First-principles data

| compound | symmetry | functional | enthalpy of mixing ΔH_mix from the Pnnm end members RuN2 and RuP2 [meV atom⁻¹] |
|---|---|---|---|
| orthorhombic RuPN | Pmn2_1, #31 | OFR2 | -36.20 |